Simulation summary

VSnO2(11-20) (R-3m), 4.6 Å thin film | hybrid DFT (HSE06) (remark: doubtful: it includes the strain energy of another functional's geometry) | surface energy σ 1.10 J/m^2
BiAsS3 (Pnma), (010) surface, 7.5 Å film | vdW-DF3-opt2 (remark: doubtful: it includes the strain energy of another functional's geometry) | surface energy σ 0.46 J/m^2
BaMgZnGa2(100) (I-4m2), 9.1 Å thin film | DFT (PBEsol) | surface energy σ 0.86 J/m^2
Ba2AuCu (Amm2), (010) surface, 9.1 Å film | PET-OMat-S (machine-learned potential) | surface energy σ 0.40 J/m^2
Ta5NbW6 (Immm), (001) surface, 13.6 Å film | DFT (PBEsol) | surface energy σ 3.17 J/m^2
In4GaPSb4(010) (Cm), 8.9 Å thin film | DFT (PBEsol) | surface energy σ 0.46 J/m^2
ScSbTe (I4/mmm), (100) surface, 8.3 Å film | WC (remark: doubtful: it includes the strain energy of another functional's geometry) | surface energy σ 0.69 J/m^2
CuAlGe(110) (F-43m), 6.1 Å thin film | DFT (r2SCAN) | surface energy σ 1.11 J/m^2
MgPd5Al4 (P4/mmm), (110) surface, 4.3 Å film | DFT (r2SCAN) | surface energy σ 1.37 J/m^2
NiAg2Al5(11-20) (R3m), 5.7 Å thin film | hybrid DFT (HSE06) (remark: doubtful: it includes the strain energy of another functional's geometry) | surface energy σ 0.97 J/m^2
Pd3In(100) (Pmmn), 4.6 Å thin film | hybrid DFT (HSE06) (remark: doubtful: it includes the strain energy of another functional's geometry) | surface energy σ 1.23 J/m^2
LaNi2Ga(11-20) (R-3m), 12.4 Å thin film | hybrid DFT (HSE06) (remark: doubtful: it includes the strain energy of another functional's geometry) | surface energy σ 1.33 J/m^2
nickel bismuthide(100) (Cmcm), 3.7 Å thin film | DFT (PBEsol) | surface energy σ 0.67 J/m^2
MgFe2(10-10) (P6_3/mmc), 8.3 Å thin film | EAM (force field) | surface energy σ 0.91 J/m^2
cesium auride oxide(10-10) (P6_3/mmc), 6.7 Å thin film | MACE-MPA-0 (machine-learned potential) | surface energy σ 0.08 J/m^2
ordered GaP0.2As0.8(100) (Imm2), 4.0 Å thin film | DFT (r2SCAN) | surface energy σ 0.60 J/m^2